compound  space group  system  method  remark  result
dissociative ionization of gaseous SbH₂ into SbH + H⁺ + 2 e⁻ by electron impact  -  -  r2SCAN-D4//ωB97X-D3(BJ)  not checked against measurements  thermodynamic energy threshold E_thr at 0 K 16.20 eV
H-terminated Ge(001)-(2×1)  -  reaction H* + H* → H2(g) (recombinative desorption; both atoms leave one Ge atom) with both atoms from the first of two neighbouring top atoms that aren't dimerised (GeH-H and GeH-H), cell cross-section 2.56 nm² parallel to the surface  HSE06-D3(BJ)//r2SCAN+rVV10  r2SCAN+rVV10 missed its lab check on barriers  activation barrier 1.73 eV; backward barrier from the adsorbed products 0.74 eV
gas-phase dissociative electron attachment e⁻ + AlMe2(nBu) → AlMe2 + nBu⁻  -  -  PBE0-D3(BJ)//ωB97X-D3(BJ)  not checked against measurements  thermodynamic energy threshold E_thr at 0 K 3.35 eV
3C-SiC (F-43m) containing 1.8×10²¹ cm⁻³ of substitutional In_C (3.7% of the C sublattice)  -  periodically repeated neutral dopants, lattice constants fixed at the undoped r2SCAN values, no SOC  LAK on r2SCAN geometries  not checked against measurements  theoretical mean energy of the lowest majority-spin impurity band in the gap (above the valence band edge) 1.27 eV; theoretical bottom of the lowest majority-spin impurity band in the gap (above the valence band edge) 0.84 eV; theoretical top of the lowest majority-spin impurity band in the gap (above the valence band edge) 2.31 eV; occupation of the lowest in-gap majority-spin impurity band 100 %; share on In of the lowest majority-spin impurity band in the gap 34 %; share on In's neighbors of the lowest majority-spin impurity band in the gap 29 %
β-silicon nitride  -  carbon on the nitrogen site neighboring boron on the silicon site, charge -1, spin 1/2, on the N site with 3 Si at a mean 1.73 Å, about Cs symmetry, nucleus: N with 1 B at 1.62 Å and 2 Si at 1.71 to 1.72 Å, 2.65 Å from the atom with the most spin, mean of 2 alike  r2SCAN on HSE06 geometries  -  ¹⁴N nuclear quadrupole coupling constant -2.43 MHz; net spin within the atom's Voronoi cell 0.021 electrons
hydroxylated monoclinic HfO2(-111), with 2.3 terminal OH and 2.3 bridging OH per nm²  -  Hf atom (in C13H17Hf; bonded to 11 C, and to O of the surface) of the adsorbed product of the step O-H* + Hf(MeCp)2Me(OMe) → O-Hf(MeCp)2Me* + MeOH, coverage 0.76 per nm²  PBEsol ΔSCF on r2SCAN+rVV10 geometries  not checked against measurements; the product may have lower forms; less sure for a transition metal in a compound  core-level Hf 4f7/2 binding-energy shift (relative to Hf bonded to O and 11 C in gaseous Hf(MeCp)2Me(OMe)) -0.30 eV
cubic aluminum antimonide  -  ruthenium interstitial  HSE  a lower state may be missing; a charge may not be stable; this method missed its lab check  lowest stable charge state q -2 e
gaseous Sn(OAc)  -  name: (acetato)tin  B2GP-PLYP-D3(BJ)//ωB97X-D3(BJ)  not checked against measurements  ionization energy without geometry relaxation 6.67 eV; AIE 6.55 eV; EA_v 0.38 eV; adiabatic electron affinity (AEA) for forming the rearranged anion 0.79 eV; anion VDE (rearranged anion structure) 1.37 eV
orthorhombic ordered Hf₀.₅Zr₀.₅O₂  Cmmm  chromium on the hafnium site  DD-RSH-CAM  this method missed its lab check  most positive stable charge state 2 e; lowest stable charge state q -2 e
gaseous SnMe3(dmp)⁺  -  doublet, rearranged, cation of: (3-dimethylaminopropyl)trimethyltin  ωB97X-D3(BJ)  -  shortest Sn–C interatomic distance 2.121 angstrom; Sn–N distance 2.236 angstrom
gas-phase dissociative ionization e⁻ + AlH3(NCMe) → AlH2(NCMe) + H⁺ + 2 e⁻  -  NCMe: acetonitrile  B2GP-PLYP-D3(BJ)//ωB97X-D3(BJ)  not checked against measurements  thermodynamic energy threshold E_thr at 0 K 16.94 eV
α-cristobalite SiO₂(101) with 4.9 Q3 silanols (single Si-OH) per nm²  -  reaction Hf-O-H* + Zr(NMe2)4 → Hf-O-Zr(NMe2)3* + HNMe2 (next cycle's ligand exchange; following O-H* + HfCl4 → O-HfCl3* + HCl and then O-HfCl3* + H2O → O-HfCl2(OH)* + HCl and then O-HfCl2(OH)* + H2O → O-HfCl(OH)2* + HCl and then O-HfCl(OH)2* + H2O → O-Hf(OH)3* + HCl; the grafted Hf is bonded to one O and one OH of the surface), cell cross-section 1.63 nm² parallel to the surface  RPBE//r2SCAN+rVV10  not checked against measurements  adsorption energy of the reactant before it reacts (negative values mean binding) 0.12 eV; energy change on going from the separated reactants to the separated products -0.41 eV; energy of the separated products relative to the separated reactants, at the best site found -0.56 eV; pre-desorption reaction energy, from separated reactants to adsorbed products -0.70 eV; desorption energy of the volatile product 0.29 eV